Simulation summary

* B2 IrAl in Pm-3m, Rh substituting for Ir, 1 in 16: r2SCAN+SOC substitution energy -0.33 eV